First-principles data

r²SCAN on r²SCAN+rVV10 geometries gives a slab model of the orthorhombic Pca21 ZrO2 (100) surface (free-standing, 6 cation layers) (polar axis c, 1×2 cell, bare, doped with 1 Ti for Zr per 51 Å² cell, dopants in the outermost cation layer) (remark: the same calculation in r2SCAN+rVV10 missed its lab check; includes the doped film's leaving its phase with the dopants in the middle) an E_seg (vs. middle of the film, negative = favorable) of -0.256 eV per Ti.